{"compound": "amorphous In-Ga-Zn oxide (In:Ga:Zn = 1:3:6)", "system": "Zn atom (neighbours O at 1.90, 1.95, 1.97 and 2.10 Å; nearest metal Zn at 2.75 Å), defect-free, quenched sample 2", "method": "LAK ΔSCF on r2SCAN geometries", "remark": "not checked against measurements; a learned potential made the glass", "Zn 2p chemical shift in binding energy, referenced to the average of all Zn sites in the defect-free film [eV]": -0.01}
{"compound": "InGaZnO₄ in a low-density amorphous state at 5.53 g/cm³", "system": "Zn atom (neighbours O at 1.90, 1.96, 1.98 and 2.05 Å; nearest metal Zn at 3.07 Å; 2.46 Å from the defect) at interstitial H (charge +1; as a hydroxyl; nearest metals Zn at 2.5 Å, Zn at 2.5 Å, In at 2.8 Å, Zn at 3.4 Å and In at 3.5 Å)", "method": "LAK ΔSCF on r2SCAN geometries", "remark": "not checked against measurements; a learned potential made the glass; without the cell's charged background, about 0.2 eV higher per unit of positive charge", "Zn 2p chemical shift in binding energy, referenced to the average of all Zn sites in the defect-free film [eV]": 0.03}
{"compound": "amorphous In-Zn-O with In:Zn = 1:5", "system": "Zn atom (neighbours O at 1.92, 1.95, 1.98 and 2.04 Å; nearest metal Zn at 2.75 Å; 2.43 Å from the defect) at interstitial H (charge +1; as a hydroxyl; nearest metals Zn at 2.4 Å, Zn at 2.4 Å, Zn at 2.6 Å, Zn at 2.7 Å and Zn at 2.7 Å)", "method": "HSE06 ΔSCF on r2SCAN geometries", "remark": "not checked against measurements; a learned potential made the glass; without the cell's charged background, about 0.2 eV higher per unit of positive charge", "Zn 2p chemical shift in binding energy, referenced to the average of all Zn sites in the defect-free film [eV]": 0.22}
{"compound": "amorphous Ga-Zn-O with Ga:Zn = 2:1", "system": "Zn atom (neighbours O at 1.82 and 1.92 Å; H at 1.58 Å; nearest metal Zn at 2.78 Å; 1.58 Å from the defect) at interstitial H (charge -1; as H on metal; nearest metals Zn at 1.6 Å, Zn at 1.7 Å, Zn at 2.4 Å, Zn at 2.8 Å and Ga at 3.5 Å)", "method": "r2SCAN ΔSCF", "remark": "not checked against measurements; a learned potential made the glass; usually not the lowest form at this charge; includes a lasting rearrangement of the glass; without the cell's charged background, about 0.2 eV higher per unit of positive charge", "Zn 2p chemical shift in binding energy, referenced to the average of all Zn sites in the defect-free film [eV]": 0.24}